Simulation summary

(100) HfF$_{4}$ surface, ligand transfer F* + BCl3 → Cl* + BFCl2, which hands Cl to a top Hf atom (originally bonded to 6 F; already with 1 Cl in place of as many F), periodic surface cell, 1.52 nm² in area
functional: r2SCAN+rVV10
remark: not checked against measurements
energy of the deepest well located, relative to the separated reactants: -1.05 eV
energy of the separated products relative to the most strongly bound state found: 0.98 eV

(0001) LaF$_{3}$ surface, ligand transfer F* + SiHCl3 → Cl* + SiHFCl2, which hands Cl to a top La atom (originally bonded to 9 F), periodic surface cell, 1.33 nm² in area
functional: rev-vdW-DF2//r2SCAN+rVV10
remark: not checked against measurements
energy of the deepest well located, relative to the separated reactants: -1.12 eV

AlF$_{3}$ (amorphous), ligand transfer F* + Al(CH3)3 → CH3* + AlF(CH3)2, which hands CH3 to a top Al atom (originally bonded to 5 F), periodic surface cell, 1.39 nm² in area
functional: ωB97M-V//r2SCAN+rVV10
remark: not checked against measurements; one site of one small amorphous model
energy of the deepest well located, relative to the separated reactants: -2.54 eV
energy of the separated products relative to the most strongly bound state found: 2.28 eV

fluorinated hexagonal wurtzite (P6_3mc) ZnO(10-10) with 11.9 F/nm², ligand transfer F* + HfCl4 → Cl* + HfFCl3, which hands Cl to a top Zn atom (originally bonded to 4 F and 1 O), periodic surface cell, 1.34 nm² in area
functional: r2SCAN+rVV10
remark: not checked against measurements; the surface is metastable, as it has a lower form
energy of the deepest well located, relative to the separated reactants: -2.67 eV
energy of the separated products relative to the most strongly bound state found: 1.93 eV

(01-12) InF$_{3}$ surface, ligand transfer F* + Al(C2H5)3 → C2H5* + AlF(C2H5)2, which hands C2H5 to a top In atom (originally bonded to 6 F), periodic surface cell, 1.17 nm² in area
functional: rev-vdW-DF2//r2SCAN+rVV10
remark: not checked against measurements
energy of the deepest well located, relative to the separated reactants: -3.16 eV
energy of the separated products relative to the most strongly bound state found: 2.31 eV

F-terminated m-HfO$_{2}$(-111) (18.3 F nm⁻²), ligand transfer F* + SnCl4 → Cl* + SnFCl3, which hands Cl to a top Hf atom (originally bonded to 5 F and 3 O), periodic surface cell, 1.31 nm² in area
functional: RPBE//r2SCAN+rVV10
remark: not checked against measurements; the starting site has a lower form; the surface is metastable, as it has a lower form
energy of the deepest well located, relative to the separated reactants: 1.14 eV
energy of the separated products relative to the most strongly bound state found: -0.28 eV

fluorinated In$_{2}$O$_{3}$(111) surface of the bixbyite phase at a F coverage of 3.4 nm⁻², ligand transfer F* + AlCl(CH3)2 → Cl* + AlF(CH3)2, which hands Cl to a top In atom (originally bonded to 3 O and 3 F), periodic surface cell, 1.78 nm² in area
functional: HSE06-D3(BJ)//r2SCAN+rVV10
remark: not checked against measurements
energy of the deepest well located, relative to the separated reactants: -3.13 eV
energy of the separated products relative to the most strongly bound state found: 2.41 eV

surface-fluorinated β-Ga$_{2}$O$_{3}$(010), 11.6 F nm⁻², ligand transfer F* + AlCl(CH3)2 → Cl* + AlF(CH3)2, which hands Cl to a top Ga atom (originally bonded to 3 F and 2 O; already with 1 Cl in place of as many F), periodic surface cell, 1.37 nm² in area
functional: r2SCAN+rVV10
remark: not checked against measurements; the surface is metastable, as it has a lower form
energy of the deepest well located, relative to the separated reactants: -2.96 eV

fluorinated α-Al$_{2}$O$_{3}$(0001) with 10.2 F/nm², ligand transfer F* + Hhfac → hfac* + HF, which hands hfac to a top Al atom (originally bonded to 2 O and 2 F), periodic surface cell, 1.37 nm² in area
functional: r2SCAN+rVV10
remark: not checked against measurements; the starting site has a lower form
energy of the deepest well located, relative to the separated reactants: -1.53 eV
energy of the separated products relative to the most strongly bound state found: 0.85 eV

(110) ZnF$_{2}$ surface, ligand transfer F* + SiCl(CH3)3 → Cl* + SiF(CH3)3, which hands Cl to a top Zn atom (originally bonded to 5 F), periodic surface cell, 1.65 nm² in area
functional: rev-vdW-DF2//r2SCAN+rVV10
remark: not checked against measurements
energy of the deepest well located, relative to the separated reactants: -1.58 eV
energy of the separated products relative to the most strongly bound state found: 0.95 eV

AlOF (amorphous), ligand transfer F* + AlCl2(CH3) → Cl* + AlFCl(CH3), which hands Cl to a top Al atom (originally bonded to 4 F and 2 O), periodic surface cell, 1.39 nm² in area
functional: rev-vdW-DF2//r2SCAN+rVV10
remark: not checked against measurements; one site of one small amorphous model; the starting site has a lower form
energy of the deepest well located, relative to the separated reactants: -1.62 eV
energy of the separated products relative to the most strongly bound state found: 1.68 eV

GaF$_{3}$(01-12) surface at its five-coordinated site, ligand transfer F* + AlCl(CH3)2 → Cl* + AlF(CH3)2, which hands Cl to a top Ga atom (originally bonded to 5 F), periodic surface cell, 2.01 nm² in area
functional: RPBE//r2SCAN+rVV10
remark: not checked against measurements
energy of the deepest well located, relative to the separated reactants: -1.70 eV

ZrF$_{4}$(100) in the β phase, ligand transfer F* + Hhfac → hfac* + HF, which hands hfac to a top Zr atom (originally bonded to 6 F), periodic surface cell, 1.54 nm² in area
functional: r2SCAN+rVV10
remark: not checked against measurements
energy of the deepest well located, relative to the separated reactants: -1.55 eV
energy of the separated products relative to the most strongly bound state found: 0.91 eV